Calculated properties

With r²SCAN+rVV10, we obtain for PSF₃ (thiophosphoryl fluoride) (P-3m1) a density of 1.92 g/cm³, a signed distance to the hull of all other phases (positive above) of 17 meV per atom and an energy of cohesion of 3.97 eV per atom.
Calculations on InMgPb₂ (P4/mmm) with DFT-r2SCAN yield a density of 8.40 g/cm³, an energy of cohesion of 2.44 eV per atom and an electronic density of states at the Fermi level N(E_F) of 0.428 per eV per atom.
With r²SCAN+rVV10, we obtain for BiSe (P4/nmm) a density of 8.42 g/cm³, an energy of cohesion of 2.78 eV per atom and an electronic density of states at the Fermi level N(E_F) of 0.70 per eV per atom. Experiment gives BiSe (hexagonal, P-3m1) a density of 8.4 g/cm³.
With DFT-PBE, we obtain for Fe₂Mn₂N (P4/mmm) a density of 7.26 g/cm³, a signed distance to the hull of all other phases (positive above) of 79 meV per atom, an energy of cohesion of 4.67 eV per atom and an electronic density of states at the Fermi level N(E_F) of 0.66 per eV per atom.